DFT results

With PBE0, we obtain for CdSnF6 (R-3) (+4.5% biaxial strain in the (0001) plane, other dimensions held) a theoretical smallest direct gap of 6.579 eV. Calculations on hexagonal K5AgSe3 (No. 189) with DFT-PBEsol yield a formation energy of -0.83 eV per atom.